With r2SCAN meta-GGA, we obtain for CaHfIrO6 (space group P-31c, no. 163) a binding energy per atom relative to free atoms (SOC included) of 5.81 eV per atom. With r2SCAN+rVV10, we obtain for Rb4Ta2S11 (space group Pca21, no. 29) a binding energy per atom relative to free atoms (SOC included) of 4.20 eV per atom.